DFT results

Crystal & Symmetry & Case & Theory & Remark & Result \\
\hline
4H-SiC & P63mc & Si on C's site next to interstitial F, on the quasi-cubic site of C, net spin 0 μB at charge +3 and 1 μB at charge +2 & r2SCAN & one charge is never the lowest (negative U); from an extrapolated curve; such values missed their lab check & reorganization energy in charge state +2, from the optimized geometry of charge state +3 1.37 eV; mean number of phonons emitted (Huang–Rhys factor) on relaxing in charge state +2 from the charge +3 geometry 36 \\
monoclinic hafnium(IV) oxide & P2$_1$/c & C-La pair (C$_{\mathrm{O}}$–La$_{\mathrm{Hf}}$), oxygen site having 4 hafnium neighbours, mean distance 2.20 Å, excess of spin-up over spin-down worth 0 μB at charge -1 and 1 μB at charge -2, charge -1 relaxed to a metastable form & DD-r2SCAN & a lower electronic state was found; such values missed their lab check & reorganization energy in charge state -1, from the optimized geometry of charge state -2 0.87 eV; mean number of phonons emitted (Huang–Rhys factor) on relaxing in charge state -1 from the charge -2 geometry 25; effective harmonic phonon energy of the q = -1 potential energy curve in the -1/-2 configuration coordinate diagram 27 meV; reorganization energy in charge state -2, from the optimized geometry of charge state -1 0.88 eV; mean number of phonons emitted (Huang–Rhys factor) on relaxing in charge state -2 from the charge -1 geometry 25; effective harmonic phonon energy of the q = -2 potential energy curve in the -1/-2 configuration coordinate diagram 28 meV \\